First-principles data

Within r²SCAN, the La-Pt-Sn compound La₈PtSn₂ in C2/m is found to have an elastic constant (C44) of 22.1 GPa, an elastic constant (C55) of 11.3 GPa, an elastic constant (C66) of 22.9 GPa, an elastic constant (C15) of -4.0 GPa, an elastic constant (C25) of 3.9 GPa and an elastic constant (C35) of -7.3 GPa.
La₅In₂Si₂ (lanthanum indium silicide) in Cmce was studied in r²SCAN, where its states at the Fermi level equals 0.89 per eV per atom.
Within r2SCAN+rVV10, KBeVTe3 in P21/m is found to have a nearest neighbours (Be–Te) of 2.40 Å, a nearest neighbours (V–Te) of 2.66 Å and a nearest neighbours (K–Te) of 3.51 Å.
Within r²SCAN, SrCaCd2O4 in Cmmm is found to have a field gradient Vzz (Sr) of 2.50 ×10²¹ V/m², a field gradient's asymmetry (Sr) of 0.42, a quadrupole coupling size (Sr) of 18.4 MHz, a highest NQR line (Sr) of 3.02 MHz, a field gradient Vzz (Ca) of 0.77 ×10²¹ V/m² and a field gradient's asymmetry (Ca) of 0.72.